Simulation summary

formula, symmetry, experimental value, theory, result
Ba2NbVO6, I4/mmm, -, r²SCAN, calculated density 6.46 g/cc; energy relative to competing phases 4 meV/atom; cohesive energy per atom 6.34 eV/atom; total density of states (TDOS) at EF 0.20 per eV per atom
ZnGaAlO4, Imma, -, r²SCAN, calculated density 5.44 g/cc; energy relative to competing phases 8 meV/atom; cohesive energy per atom 5.20 eV/atom
ZrMoN, P4/nmm, -, r²SCAN, calculated density 8.27 g/cc; energy relative to competing phases 27 meV/atom; cohesive energy per atom 6.65 eV/atom; total density of states (TDOS) at EF 0.39 per eV per atom
V8Co, #139, -, r²SCAN, calculated density 6.70 g/cc; energy relative to competing phases 4 meV/atom; cohesive energy per atom 4.74 eV/atom; total density of states (TDOS) at EF 1.11 per eV per atom
Fe11Ga13O32, #2, -, r²SCAN+U, calculated density 5.74 g/cc; energy relative to competing phases 16 meV/atom
MnCu4Sn, #216, -, r²SCAN, calculated density 8.56 g/cc; energy relative to competing phases 5 meV/atom; cohesive energy per atom 3.72 eV/atom; total density of states (TDOS) at EF 0.15 per eV per atom
Th2N2Te, I4/mmm, "density = 9.44 g/cm³ (U2N2Sb type, X-ray density, X-ray diffraction)", r²SCAN, calculated density 9.28 g/cc; energy relative to competing phases -368 meV/atom; cohesive energy per atom 6.83 eV/atom
LiTiCoSn, F-43m, -, r²SCAN, calculated density 6.92 g/cc; energy relative to competing phases 25 meV/atom; cohesive energy per atom 3.95 eV/atom
CaGaSn, P63/mmc, -, r²SCAN, calculated density 4.95 g/cc; energy relative to competing phases -21 meV/atom; cohesive energy per atom 3.32 eV/atom; total density of states (TDOS) at EF 0.10 per eV per atom
LiCr(CO3)2, R-3, -, r²SCAN, calculated density 3.30 g/cc; energy relative to competing phases -48 meV/atom; cohesive energy per atom 5.61 eV/atom
LaFe4P12, #204, "density = 5.08 g/cm³ (X-ray density, X-ray diffraction)", r²SCAN, calculated density 5.13 g/cc; energy relative to competing phases -2 meV/atom; cohesive energy per atom 4.28 eV/atom; total density of states (TDOS) at EF 0.41 per eV per atom
cubic perovskite CaNbO3, -, -, r²SCAN, calculated density 4.71 g/cc; energy relative to competing phases 152 meV/atom; cohesive energy per atom 6.38 eV/atom; total density of states (TDOS) at EF 0.24 per eV per atom
AlB2, #191, density = 3.19 g/cm³ (298 K), r²SCAN, calculated density 3.17 g/cc; energy relative to competing phases 18 meV/atom; total density of states (TDOS) at EF 0.12 per eV per atom
CeMgGa, #189, -, r²SCAN, calculated density 5.24 g/cc; energy relative to competing phases -50 meV/atom; cohesive energy per atom 3.33 eV/atom; total density of states (TDOS) at EF 0.14 per eV per atom
Ba2Ta5O9, #123, -, r²SCAN, calculated density 10.35 g/cc; energy relative to competing phases 15 meV/atom; cohesive energy per atom 7.17 eV/atom; total density of states (TDOS) at EF 0.13 per eV per atom
Ti2AsTe2, #166, -, r²SCAN+rVV10, calculated density 6.14 g/cc; energy relative to competing phases -4 meV/atom; cohesive energy per atom 4.52 eV/atom; total density of states (TDOS) at EF 0.45 per eV per atom